{"compound": "cubic ZrN(100) on a sillenite-type Bi12GeO20(100) substrate", "method": "r2SCAN+rVV10 with HSE06 band edges", "remark": "this method failed a lab check: a barrier's change between two metals on one substrate", "n-type SBH [eV]": 0.07}